Calculated properties

Y₃Cu₄Si₄ (Pmmn)
functional: r2SCAN meta-GGA
volume per atom: 17.2 Å^3/atom

Pr₂Ti₃O₉ (C2)
functional: r2SCAN meta-GGA
volume per atom: 12.4 Å^3/atom